Computed values

Calculations on LiAsSe$_{2}$ [Cc, no. 9] with r2SCAN meta-GGA yield a polaron-renormalised hole mass of 0.76 mₑ.
Calculations on CuAl3Se5 [P1] with r2SCAN meta-GGA yield a polaron-renormalised hole mass of 2.0 mₑ.
Calculations on orthorhombic Sr$_{2}$Ge [Pnma, no. 62] with r2SCAN meta-GGA yield a polaron-renormalised hole mass of 0.52 mₑ.
Calculations on Bi$_{3}$SbO$_{7}$ [P$\bar{1}$, no. 2] with r2SCAN meta-GGA yield a polaron-renormalised hole mass of 9.7 mₑ.
With r²SCAN+rVV10 and r²SCAN, we obtain for In$_{2}$Se$_{3}$ [Cc, no. 9] a polaron-renormalised hole mass of 0.65 mₑ.
Calculations on SbSiSe$_{3}$ [R$\bar{3}$, no. 148] with r²SCAN+rVV10 and r²SCAN yield a polaron-renormalised hole mass of 0.84 mₑ.
With r²SCAN+rVV10 and r²SCAN, we obtain for SrMg5Bi4 [P-3m1] a polaron-renormalised hole mass of 0.22 mₑ.
With r²SCAN+rVV10 and r²SCAN, we obtain for YI$_{3}$ [R$\bar{3}$, no. 148] a polaron-renormalised hole mass of 1.9 mₑ.
With r²SCAN+rVV10 and r²SCAN, we obtain for InSiS3 [P-31m] a polaron-renormalised hole mass of 2.1 mₑ.
With r2SCAN meta-GGA, we obtain for wurtzite-stannite Cu$_{2}$ZnSnS$_{4}$ a polaron-renormalised hole mass of 0.78 mₑ.
With r²SCAN+rVV10 and r²SCAN, we obtain for CdZnTeSe [I212121] a polaron-renormalised hole mass of 0.62 mₑ.
Calculations on YTiTaO$_{6}$ [P2$_{1}$/c, no. 14] with r2SCAN meta-GGA yield a polaron-renormalised hole mass of 7.1 mₑ.
Calculations on PbIn$_{2}$S$_{4}$ [Pnma, no. 62] with r2SCAN meta-GGA yield a polaron-renormalised hole mass of 2.3 mₑ.
With r2SCAN meta-GGA, we obtain for GeO [P2$_{1}$2$_{1}$2$_{1}$, no. 19] a polaron-renormalised hole mass of 1.3 mₑ.
With r2SCAN meta-GGA, we obtain for SrGaAsO [P6$_{3}$mc, no. 186] a polaron-renormalised hole mass of 0.65 mₑ.
Calculations on Na2PdS2 [Cmc21] with r2SCAN meta-GGA yield a polaron-renormalised hole mass of 3.3 mₑ.